First-principles data

Within DFT-r2SCAN, the (001) face of Al₄CuPt (C2/m, #12) (14.1 Å thick) is found to have a DOS near EF (about ±0.2 eV) of 0.370 states/eV per atom.